Calculated properties

crystal, space group, theory, permittivity at 633 nm (ε1), permittivity at 633 nm (ε2)
orthorhombic PdPt4Ti, Cmmm, r²SCAN, 0.91, 42
La3Au2Zn3, Cmcm, r²SCAN, -9.5, 12